Crystal, Symmetry, System, Method, Lowest optical phonon at the zone centre (negative if imaginary) [cm⁻¹]
MgMn2Hg2Te5, Imm2, on the lattice of MgCd2Hg2Te5, MACE-MPA-0 (machine-learned potential), 25.58